The (101) surface of Ag2CdI4 in I-42m (22.7 Å film) was studied in DFT-HSE06, where its γ_surf equals 0.07 J/m2.
Within PET-OMat-S (machine-learned potential), a (112̄0) slab of delafossite CuAlO₂ in R3̄m (10.0 Å thick film) is found to have a γ_surf of 1.31 J/m2.
Within DFT (LDA), a (101̄0) slab of Y₃PtIn₅ in P6̄2m (6.4 Å thick film) (remark: doubtful: it includes the strain energy of another functional's geometry) is found to have a γ_surf of 1.31 J/m2.
A (101̄0) slab of InBiSe₂ in R3̄m (6.1 Å thick film) was studied in PET-OMat-S (machine-learned potential), where its γ_surf equals 0.25 J/m2.
Within DFT-r2SCAN, a (100) slab of V₂MoO₆ in P4₂/mnm (7.0 Å thick film) is found to have a γ_surf of 0.64 J/m2.
Within optB88-vdW, a (001) slab of Ca₃Au₄Ge₂ in C2/m (15.9 Å thick film) (remark: doubtful: it includes the strain energy of another functional's geometry) is found to have a γ_surf of 0.84 J/m2.
Within HSE12s+SOC, a (112̄0) slab of SrPtZn in P6̄m2 (8.6 Å thick film) (remark: doubtful: it includes the strain energy of another functional's geometry) is found to have a γ_surf of 0.83 J/m2.
The (001) surface of TlHfS2Cl in P21/m (8.4 Å film) was studied in MACE-MPA-0 (machine-learned potential), where its γ_surf equals 0.09 J/m2.
Within DFT-HSE06, the (110) surface of WPd2Ag in P4/mmm (3.9 Å film) (remark: doubtful: it includes the strain energy of another functional's geometry) is found to have a γ_surf of 1.79 J/m2.
A (110) slab of V₅Cr₄ in I4/mmm (6.1 Å thick film) was studied in DFT (LDA) (remark: doubtful: it includes the strain energy of another functional's geometry), where its γ_surf equals 3.34 J/m2.
Within DFT-HSE06, a (101) slab of Y₈InSe₄ in I4/m (7.5 Å thick film) (remark: doubtful: it includes the strain energy of another functional's geometry) is found to have a γ_surf of 1.01 J/m2.
Within DFT (LDA), a (010) slab of MgCdSSe in Pm (10.4 Å thick film) (remark: doubtful: it includes the strain energy of another functional's geometry) is found to have a γ_surf of 0.56 J/m2.
The (11-20) surface of MgCo4Ga3 in R-3m (10.1 Å film) was studied in HISS (remark: doubtful: it includes the strain energy of another functional's geometry), where its γ_surf equals 2.18 J/m2.
Within DFT-PBEsol, a (0001) slab of Mn₃Ge in P6₃/mmc (4.1 Å thick film) is found to have a γ_surf of 2.01 J/m2.
Within HISS, a (110) slab of MgMnBi₂S₄Br₂ in C2/m (11.1 Å thick film) (remark: not the ground state; doubtful: it includes the strain energy of another functional's geometry) is found to have a γ_surf of 0.34 J/m2.
A (100) slab of RuNi₄Al₅ in C2/m (17.8 Å thick film) was studied in r²SCAN+rVV10 (remark: doubtful: it includes the strain energy of another functional's geometry), where its γ_surf equals 2.33 J/m2.
Within SOGGA, a (101) slab of Sc₅Ru₄Au in P4/mmm (9.4 Å thick film) (remark: doubtful: it includes the strain energy of another functional's geometry) is found to have a γ_surf of 2.39 J/m2.
Within DFT-PBEsol, a (110) slab of LaScAl₂ in P4/mmm (12.5 Å thick film) is found to have a γ_surf of 1.18 J/m2.
The (001) surface of Zr4Ag in I4/mmm (10.6 Å film) was studied in DFT-HSE06 (remark: doubtful: it includes the strain energy of another functional's geometry), where its γ_surf equals 1.33 J/m2.
The (111) surface of Fe2Rh6B in Fm-3m (17.9 Å film) was studied in DFT-r2SCAN, where its γ_surf equals 2.19 J/m2.
Within r²SCAN+SOC, a (110) slab of Ti₃TaRu₂ in P4/mmm (8.6 Å thick film) is found to have a γ_surf of 2.52 J/m2.
Within DFT-PBEsol, the (010) surface of Hg3SeTe2 in Imm2 (20.3 Å film) is found to have a γ_surf of 0.17 J/m2.
Within PET-OMat-S (machine-learned potential), a (110) slab of HfPdNi in I4mm (6.9 Å thick film) is found to have a γ_surf of 1.53 J/m2.
Within DFT-r2SCAN, a (100) slab of MgAl₂GeN₄ in I4̄2m (6.8 Å thick film) is found to have a γ_surf of 3.83 J/m2.